Simulation summary

NbO (P4/nmm) by DFT-HSE06 -> electronic DOS in a window of about ±0.2 eV centered on the Fermi energy 0.516 states/eV per atom, mean Fermi speed 4.892 10⁵ m/s
K4FrBr5 (Immm, no. 71) by DFT-PBEsol -> bulk elastic modulus 14 GPa
AlBa2Si3 (Imm2, no. 44) by PET-OMat-S (machine-learned potential) (remark: without LO-TO splitting) -> highest phonon wavenumber at q = 0 (without LO–TO splitting) 372 cm^-1
AlGaCaSe2S2 (P21, no. 4), +0.8% biaxial strain parallel to (010) by DFT-r2SCAN -> E_strain 1.100 meV per atom, average of the two in-plane principal stresses (tension taken as positive) 0.890 GPa